Simulation summary

Q: What does DFT-HSE06 give for CoMn2Ge [F-43m] (-2% biaxial strain in the (001) plane) (remark: doubtful: the run may have ended in a false, metastable or unconverged electronic or spin state)?
A: The lowest optical phonon frequency at Γ (imaginary shown as negative) is 147.7 cm-1.

Task: estimate the r²SCAN+D3(BJ) result for Hf2N2Se [Immm].
Answer: lowest optical phonon frequency at Γ (imaginary shown as negative) 53.18 cm-1, average electronic part of the relative permittivity 7.502 and isotropically averaged refractive index n(λ → ∞) 2.739

Task: estimate the DFT-PBEsol result for TiW6Ga [Amm2].
Answer: lowest optical phonon frequency at Γ (imaginary shown as negative) 95.16 cm-1, electron-phonon coupling constant λ 0.828 and electronic MFP λe (T = 300 K) 4.422 nm

Q: What does DFT (LDA) give for AlIrZrMg [F-43m] (on the lattice of MgZrIrIn)?
A: The lowest optical phonon frequency at Γ (imaginary shown as negative) is 122.4 cm-1.

Q: What does DFT-PBEsol give for Zr2LaBaO6 [P4/mmm]?
A: The lowest optical phonon frequency at Γ (imaginary shown as negative) is -78.93 cm-1.

Task: estimate the DFT-PBEsol result for SnCuLaS3 [Ama2].
Answer: lowest optical phonon frequency at Γ (imaginary shown as negative) 45.76 cm-1, average electronic part of the relative permittivity 9.425 and isotropically averaged refractive index n(λ → ∞) 3.070

Q: What does DFT-r2SCAN give for Sn2As2Te5 [Cm]?
A: The lowest optical phonon frequency at Γ (imaginary shown as negative) is -78.56 cm-1.

Task: estimate the DFT-r2SCAN result for AlB2-type NbB2 [P6/mmm] (-1.6% biaxial strain in the (10-10) plane).
Answer: lowest optical phonon frequency at Γ (imaginary shown as negative) 426.7 cm-1

Task: estimate the DFT-r2SCAN result for Al3N2P [P31m].
Answer: lowest optical phonon frequency at Γ (imaginary shown as negative) 179.1 cm-1, mean phonon thermal conductivity κph at a temperature of 300 K 39.19 W/mK, lattice contribution to the thermal conductivity normal to the c axis at 300 K 37.58 W/mK, c-axis lattice thermal conductivity at 300 K 42.41 W/mK and Tr(κL)/3 at 300 K with zero isotopic mass variance 39.20 W/mK

Task: estimate the PET-OMat-S (machine-learned potential) result for Ti3ZrC2As2 [P3m1].
Answer: lowest optical phonon frequency at Γ (imaginary shown as negative) 118.3 cm-1

Task: estimate the DFT-r2SCAN result for InPO2 [R-3m].
Answer: lowest optical phonon frequency at Γ (imaginary shown as negative) -333.4 cm-1

Task: estimate the MACE-MPA-0 (machine-learned potential) result for Ga2CoNb [P4/mmm] (-1% uniaxial strain along [100]).
Answer: lowest optical phonon frequency at Γ (imaginary shown as negative) 122.3 cm-1

Task: estimate the DFT-PBEsol result for InSrBa2O [P4/mmm].
Answer: lowest optical phonon frequency at Γ (imaginary shown as negative) 51.47 cm-1

Q: What does DFT-PBEsol give for Ga3P2Sb [Cm]?
A: The lowest optical phonon frequency at Γ (imaginary shown as negative) is 45.47 cm-1.

Q: What does DFT-r2SCAN give for NaYO2 [C2/m]?
A: The lowest optical phonon frequency at Γ (imaginary shown as negative) is 135.3 cm-1, the average electronic part of the relative permittivity is 3.349 and the isotropically averaged refractive index n(λ → ∞) is 1.830.

Q: What does DFT-r2SCAN give for Ru2MoNb3 [P4/mmm]?
A: The lowest optical phonon frequency at Γ (imaginary shown as negative) is 89.10 cm-1.